Simulation summary

| Compound | Symmetry | System | Method | Result |
|---|---|---|---|---|
| AlScN2 | P-4m2 | (001) biaxial strain, ε = -0.8% | DFT-PBEsol | shear modulus (VRH average) 56.52 GPa; Young's modulus E in the Hill approximation 152.9 GPa; C11 305.8 GPa; C12 62.74 GPa; C13 144.8 GPa |
| α-quartz silicon(IV) oxide | - | (0001) biaxial strain, ε = -1.5% | PET-MAD-S 1.6 (machine-learned potential) | strain energy Es 1.641 meV per atom; half-trace of the in-plane stress tensor (compression negative) -1.403 GPa |
| InScN2 | P3m1 | - | DFT-PBEsol | ε(0) 13 |
| Pd | Fm-3m | +1.5% biaxial strain in the (001) plane | PET-MAD-S 1.6 (machine-learned potential) | strain energy Es 1.565 meV per atom; half-trace of the in-plane stress tensor (compression negative) 1.187 GPa |